According to PBEsol, a (100)-oriented Ga5As4Sb surface (I-4m2, tetragonal) (8.1 Å thin film) has a surface formation energy of 0.64 J m⁻².

According to PET-MAD-S 1.6 (machine-learned potential), the (100) surface of Ca2Au2Zn (P4/mbm) (11.0 Å film) has a surface formation energy of 0.84 J m⁻².